reactant complex (RC) for the insertion reaction SiHCl3 + GeH2 → GeH2ClSiHCl2 in the gas phase, total electron spin 0
functional: PBE0-D3(BJ)//ωB97X-D3(BJ)
remark: not checked against measurements
enthalpy at 298 K with respect to the infinitely separated reactants: -33.4 kJ/mol

α-Al2O3 in R-3c, Ca on Al's site next to N on O's site, charge +1, spin 1/2, about C1 symmetry, nucleus: O with 1 N at 1.42 Å and 2 Al at 1.87 to 2.07 Å, 1.42 Å from the atom with the most spin
functional: r2SCAN on HSE06 geometries
remark: this charge is never the stable one
¹⁷O nuclear quadrupole coupling e²Qq/h: -13.7 MHz
N↑ − N↓ in the atom's Voronoi cell: 0.075 electrons